Computed values

| compound | symmetry | theory | remark | net spin moment [μ_B/atom] | measured |
|---|---|---|---|---|---|
| MnCr4VS8 | P2/m | HSE | - | 0.0 | - |
| CoVO4 | I41md | r2SCAN+U+rVV10 | - | 0.0 | - |
| Sr4Hg3O7 | R-3m | r²SCAN | - | 0.0 | - |
| CsCrCl3 | Pbcn | r2SCAN+rVV10 | - | 0.0 | - |
| Ag5SbTe4 | Cmc21 | GGA-PBE | - | 0.0 | - |
| NaMn2O4 | P2/m | r2SCAN+U | the magnetic order is undecided | 1.0 | - |
| LiFe2Cr3O8 | R-3m | r²SCAN | - | 0.1 | Li0.5FeCr1.5O4 (alloy, spinel): saturation moment per atom = 0.0786 μB |
| V2OBr2 | I4/mmm | r2SCAN+rVV10 | - | 0.0 | - |